formula; space group; method; result
Ba2ZnGa4Ge3; P-4m2; r2SCAN meta-GGA; "minimum Ga–Ge interatomic distance 2.61 Å; minimum Zn–Ga interatomic distance 2.66 Å; minimum Ba–Zn interatomic distance 3.44 Å"
CaAsO3; P-1; r2SCAN meta-GGA; "n(As 4s) per atom summed over filled states 0.9; As 4s-band center vs. VBM (occupied states) -7.32 eV; n(As 4p) per atom summed over filled states 1.5; As 4p-band center vs. VBM (occupied states) -4.12 eV; n(O 2p) per atom summed over filled states 5.1; O 2p-band center vs. VBM (occupied states) -2.61 eV"
orthorhombic barium calcium aluminum silicide (Ba2CaAlSi2); Ibam; r2SCAN meta-GGA; density 3.68 g/cm3
tetragonal barium magnesium indium germanide (Ba2Mg4InGe3); P-4m2; r2SCAN meta-GGA; "unscreened free-electron (Drude) plasma energy 3.67 eV; minimum Drude plasma frequency over polarization directions 0.86 eV; energy of the lowest plasmon mode 11.63 eV; solar absorptance of an opaque sample 51 %; VLT (10 nm film) 28 %; width of the energy range where the principal components of Re ε differ in sign 0.19 eV"